{"compound": "MoTi", "space_group": "No. 221", "method": "r2SCAN", "mass density [g/cm3]": 7.62, "cohesive energy [eV per atom]": 5.16, "D(EF) [per eV per atom]": 1.81}
{"compound": "AlB₃O₆", "space_group": "No. 2", "method": "r²SCAN+rVV10", "mass density [g/cm3]": 2.82, "signed distance to the hull of all other phases (positive above) [meV atom⁻¹]": 56, "cohesive energy [eV per atom]": 6.72}
{"compound": "ScSi₃Y", "space_group": "No. 69", "method": "r2SCAN", "net magnetic moment μ [μB/atom]": 0.00}
{"compound": "F₃OPa", "space_group": "No. 155", "method": "r²SCAN+rVV10", "E_f [eV per atom]": -3.85}
{"compound": "ReTa₃", "space_group": "No. 223", "method": "r2SCAN", "net magnetic moment μ [μB/atom]": 0.00}
{"compound": "CuLuS₂", "space_group": "No. 62", "system": "gap: HSE06, wavelength: 589, thickness: 500", "method": "r²SCAN+rVV10 with independent particles and HSE06's gap, at long wavelengths", "long-wavelength refractive index (IPA)": 2.62, "long-wavelength birefringence in the independent-particle approximation": 0.118}
{"compound": "Ni₆SiTi", "space_group": "No. 225", "method": "r2SCAN", "net magnetic moment μ [μB/atom]": 0.00}
{"compound": "AsLa₃Sb₃Sr₂", "space_group": "No. 193", "method": "r2SCAN", "net magnetic moment μ [μB/atom]": 0.09}
{"compound": "Cl₅TiTl₂", "space_group": "No. 123", "method": "r²SCAN+U+rVV10", "largest local moment [μB]": 0.82, "magnetisation μ0M [T]": 0.00, "E(lowest non-FM order) − E(FM) [meV per magnetic atom]": -12}
{"compound": "HfO₆Ti₂", "space_group": "No. 149", "method": "r²SCANh", "net magnetic moment μ [μB/atom]": 0.00}
{"compound": "Cl₈Nb₄O₅", "space_group": "No. 5", "method": "r²SCAN+rVV10", "mass density [g/cm3]": 3.42, "signed distance to the hull of all other phases (positive above) [meV atom⁻¹]": 7, "cohesive energy [eV per atom]": 5.22}
{"compound": "BaCaLaO₆Ru", "space_group": "No. 4", "method": "r2SCAN", "net magnetic moment μ [μB/atom]": 0.00}
{"compound": "Y7Te8I5", "space_group": "Cm", "method": "r²SCAN+D4", "remark": "the crystal is unstable", "ΔE for I(s) release [eV per atom]": 1.65}
{"compound": "Ca₂Hg₃Tl₃", "space_group": "No. 224", "method": "r2SCAN", "mass density [g/cm3]": 10.21, "signed distance to the hull of all other phases (positive above) [meV atom⁻¹]": 44, "D(EF) [per eV per atom]": 0.44}
{"compound": "La4I9Br3", "space_group": "Pm", "method": "r²SCAN+rVV10", "E_f [eV per atom]": -1.89}
{"compound": "LaMgO₆RuSr", "space_group": "No. 11", "method": "r2SCAN", "net magnetic moment μ [μB/atom]": 0.00}